First-principles data

According to HSE, a (001)-oriented surface of orthorhombic SrZn (Pnma, #62) (slab thickness = 12.4 Å) has a calculated E_gap of 0.0 eV.

At the rMS-RPBEl level, ScMoO2 (R-3m) shows a calculated E_gap of 0.0 eV.

At the r2SCAN+D3(BJ) level, monoclinic VMoNbS6 (Cm, #8) shows a calculated E_gap of 0.0 eV.

According to M06-2X, MgCN2 (I-42d) has a calculated E_gap of 7.4 eV.

At the GGA-PBEsol level, rhombohedral LaScRu2O6 (R3, #146) shows a calculated E_gap of 0.0 eV.

At the r²SCAN level, a (111)-oriented surface of cubic Zr2Ir6B (Fm-3m, #225) (slab thickness = 9.3 Å) shows a calculated E_gap of 0.0 eV.

According to HSE, a (010)-oriented surface of orthorhombic W2Si (Fddd, #70) (slab thickness = 8.4 Å) has a calculated E_gap of 0.0 eV.

At the HSE level, a (110)-oriented surface of tetragonal ScZrRuCo (P4mm, #99) (slab thickness = 4.5 Å) shows a calculated E_gap of 0.0 eV.

According to HSE, a (001)-oriented surface of monoclinic NbRh (P21/m, #11) (slab thickness = 9.7 Å) has a calculated E_gap of 0.0 eV. Experiment gives bulk NbRh (phase not stated) a band gap of 0 eV (a metal, no gap).

According to GGA-PBEsol, a (100)-oriented surface of tetragonal LaSc2Ga2 (I4/mmm, #139) (slab thickness = 8.8 Å) has a calculated E_gap of 0.0 eV.

At the evGW0@PBEsol level, triclinic V2O5 (P-1, #2) shows a calculated E_gap of 3.9 eV. Experiment gives V2O5 (Pmmn) a band gap of 2.3 eV.

At the PBEsol+DMFT level, tetragonal Ca3V2O7 (I4/mmm, #139) shows a calculated E_gap of 0.0 eV.